LDA on r2SCAN+rVV10 geometries run on freestanding Hf0.5Zr0.5O2 membrane with (-111) faces and 6 cation layers, derived from the monoclinic P21/c polymorph, Hf and Zr in alternate planes, with 2 H2O taken up on each face, doped with 2 La for Hf and 1 O vacancy per 44 Å² cell, dopants in the middle layers (remark: not checked against measurements) finished: La dopant formation energy with hexagonal La2O3 as source and monoclinic HfO2 as sink = 0.775 eV per La